Simulation summary

Crystal & Space group & Functional & Result \\
\hline
SrMgSn & P-62m & r²SCAN & main component V$_{zz}$ of the EFG tensor at Sr 4.84 ×10²¹ V/m²; electric field gradient asymmetry η at the strontium nucleus 0.29; magnitude of C$_Q$(Sr) 35.7 MHz; maximum strontium nuclear quadrupole resonance (NQR) frequency 5.91 MHz; main component V$_{zz}$ of the EFG tensor at Mg -0.60 ×10²¹ V/m²; electric field gradient asymmetry η at the magnesium nucleus 0.96 \\
ZnNi$_3$Y$_2$ & Fmmm & r²SCAN & main component V$_{zz}$ of the EFG tensor at Zn 7.72 ×10²¹ V/m²; electric field gradient asymmetry η at the zinc nucleus 0.04; magnitude of C$_Q$(Zn) 22.8 MHz; maximum zinc nuclear quadrupole resonance (NQR) frequency 6.83 MHz \\
CdTlNaTe$_2$ & C2/m & r2SCAN+rVV10 & main component V$_{zz}$ of the EFG tensor at Na -0.49 ×10²¹ V/m²; electric field gradient asymmetry η at the sodium nucleus 0.52; magnitude of C$_Q$(Na) 1.24 MHz; maximum sodium nuclear quadrupole resonance (NQR) frequency 0.649 MHz; main component V$_{zz}$ of the EFG tensor at Tl 1.19 ×10²¹ V/m²; electric field gradient asymmetry η at the thallium nucleus 0.70 \\
LaCaC$_4$ & C2/m & r²SCAN & main component V$_{zz}$ of the EFG tensor at Ca -4.96 ×10²¹ V/m²; electric field gradient asymmetry η at the calcium nucleus 0.05; magnitude of C$_Q$(Ca) 4.89 MHz; maximum calcium nuclear quadrupole resonance (NQR) frequency 1.05 MHz; main component V$_{zz}$ of the EFG tensor at La -13.1 ×10²¹ V/m²; electric field gradient asymmetry η at the lanthanum nucleus 0.01 \\